DFT results

[MACE-MPA-0 (machine-learned potential)] trigonal Ga2 N1 P1 (P3m1) (remark: without LO-TO splitting): highest zone-center phonon frequency = 383 cm⁻¹
[PET-MAD-S 1.6 (machine-learned potential)] orthorhombic Ca1 In10 Rh2 Zr1 (Pmmm) (remark: without LO-TO splitting): highest zone-center phonon frequency = 205 cm⁻¹